Computed values

the aqueous oxidation of the Si-Si bond of Si(SiH3)3-SiH3 (a cluster model of silicon) by HO2⁻, 3 further explicit waters, etchant at 1 mol/L, multistep oxidation
functional: LC-ωPBE-D3(BJ)/SMD//B3LYP-D4
remark: this method missed its lab check; the change with temperature is unreliable
log10(k_Eyring/s⁻¹) per bond at 80 °C with 1 mol/L etchant: 0.9

pristine molybdenum (110) substrate, surface Mo atom (bonded to 10 Mo, and to C and O of the adsorbate; level with the adsorbate-free surface's top heavy atom; one of 2 alike) beside intact adsorbed CoCp(CO)2, adsorbate coverage of 0.89 per nm²
functional: r2SCAN+rVV10
smallest bond length d(Mo–Mo): 2.66 Å
largest bond length d(Mo–Mo): 3.18 Å
surface–adsorbate Mo–C bond length: 2.18 Å
surface–adsorbate Mo–O bond length: 2.18 Å

splitting of surface-bound SiI2N(CH3)2 into surface-bound N(CH3)2 and SiI2 on the Si-terminated (210) face of TiSi (b shortest, a longest)
functional: harmonic transition-state theory on r2SCAN+rVV10//rev-vdW-DF2
remark: the same calculation in rev-vdW-DF2 missed its lab check on barriers; the barrier may be too low, as DFT didn't follow the whole path
200 °C forward rate constant, log10(k/s⁻¹): -3.8
300 °C forward rate constant, log10(k/s⁻¹): -1.0
400 °C forward rate constant, log10(k/s⁻¹): 0.9

gaseous Mg(iPr)Cl⁻, doublet, anion of: chloro(isopropyl)magnesium
functional: ωB97X-D3(BJ)
zero-point vibrational energy: 2.515 eV

beta-N4Si3, N_Si, charge 0, spin 1/2, about C1 symmetry, nucleus: Si with 4 N at 1.71 to 1.85 Å, 2.99 Å from the atom with the most spin
functional: PBEsol on HSE06 geometries
∫(ρ↑ − ρ↓) dV over the atom's Voronoi cell: 0.012 electrons

Al (Fm-3m)
functional: r2SCAN
remark: not checked against measurements
Al s-orbital share of the PDOS at EF: 30 %
Al p contribution to the projected density of states at the Fermi level: 62 %
PDOS_Al-d(EF)/ΣPDOS(EF): 7 %

otherwise H-terminated Si(001)-(2×1), reaction Br* + H* → HBr(g) (recombinative desorption) at neighbouring atoms of two dimers in one row (Si-Br and Si-H), 2.36 nm² surface cell
functional: HSE06-D3(BJ)//r2SCAN+rVV10
remark: r2SCAN+rVV10 missed its lab check on barriers
forward activation energy: 3.01 eV
reverse activation barrier measured from the adsorbed final state: 0.09 eV
overall energy barrier including desorption (largest rise from any state to a later one): 3.27 eV

amorphous In-Ga-O with In:Ga = 1:2, O atom (bonded to 2 In and 1 Ga; 3.27 Å from the defect) at an O vacancy (charge 0; the missing O was bonded to 1 In and 2 Ga; nearest metals Ga at 1.6 Å, Ga at 1.8 Å, In at 2.2 Å, Ga at 3.2 Å and Ga at 3.5 Å)
functional: HSE06 on r2SCAN geometries
remark: such values missed their lab check; a learned potential made the glass
¹⁷O quadrupole coupling C_Q (eQV_zz/h): 4.31 MHz

short-circuited metal-ferroelectric-metal capacitor of P4mm PbTiO3(001) with RuO2-terminated SrRuO3(001) as the metal, 17 cation layers, PbO-terminated, cubic perovskite SrRuO3 strained to match the film, abrupt interfaces, single domain
functional: PBEsol on r2SCAN+rVV10 geometries
remark: the same calculation in r2SCAN+rVV10 missed its lab check; a band edge is near the Fermi level in r2SCAN+rVV10, so carriers may spill into the film; includes any change in the interface's bonding
ΔΦB for electrons (P away from electrode − P toward electrode): 1.18 eV

CH3C(CH3)NCCH on the Co/Si-terminated (100) surface of CoSi
functional: detailed balance with unit sticking on r2SCAN+rVV10//rev-vdW-DF2
remark: the same calculation in rev-vdW-DF2 missed its lab check on binding energies; the slab's lower magnetic state isn't used
log10 k_des (s⁻¹) at 200 °C: -9.8
log10 k_des (s⁻¹) at 300 °C: -4.7
log10 k_des (s⁻¹) at 400 °C: -1.1

CoCl5(H2O)²⁻ (aq), S = 0 state in an octahedral environment
functional: B3LYP-D4/C-PCM with no outer waters
remark: a closed shell was kept, though an open one is lower; a species may have a lower form
shortest cobalt–chlorine bond length: 2.261 Å
longest Co–Cl bond length: 2.325 Å
distance between cobalt and the coordinated water oxygen: 2.018 Å

reaction Mo(cyclo[CCHCHCHCHCH])(C6H6)* → Mo(C6H6)* + cyclo[CCHCHCHCHCH]* on Si-terminated hexagonal MoSi2(10-11)
functional: rev-vdW-DF2
Mo-C bond length in the transition state (breaking bond): 2.79 Å
ν_imag of the transition state (magnitude, slab frozen): 93 cm^-1
net Bader charge of the adsorbate at the transition state: -0.24 e
ZPE correction to Ea,fwd: -0.01 eV

AlTi (P4/mmm), one F atom captured by the Ti monovacancy, F coordinated by 4 Ti, one Al displaced from its lattice site onto the Ti sublattice
functional: r2SCAN
remark: not checked against measurements; run without spin, though r2SCAN would give the crystal moments
interstitial F–vacancy binding energy without zero-point correction (positive = attractive): 1.06 eV
interstitial F–vacancy binding energy including zero-point energy (positive = attractive): 1.07 eV

Ge-O bond-breaking step for Ge (cluster model Ge(GeH3)3-OH) reacting with HCl in water, 3 additional explicit water molecules, 1 M preassociated etchant, direct pathway without adduct formation
functional: LC-ωPBE-D3(BJ)/SMD//B3LYP-D4
remark: this method missed its lab check; the change with temperature is unreliable
log10 of the per-bond transition state theory rate in s⁻¹ at 80 °C with 1 M preformed etchant complex: 7.8

gas-phase dissociative ionization e⁻ + ZrCl2(OMe) → ZrCl2⁺ + OCH3 + 2 e⁻
functional: ωB97M-V//ωB97X-D3(BJ)
remark: not checked against measurements
thermodynamic threshold energy at 0 K: 12.43 eV

a-InGaZnO4 at a low density of 5.53 g/cm³, Zn atom (bonded to 4 O; 3.99 Å from the defect) at an O vacancy holding one H (charge +1; as H on metal; the missing O was bonded to 2 In and 1 Ga; nearest metals In at 2.1 Å, In at 2.2 Å, Ga at 2.9 Å, Zn at 3.8 Å and Zn at 4.1 Å)
functional: r2SCAN
remark: such values missed their lab check; a learned potential made the glass
zinc-67 quadrupolar coupling C_Q: -23.0 MHz
electric field gradient asymmetry parameter: 0.15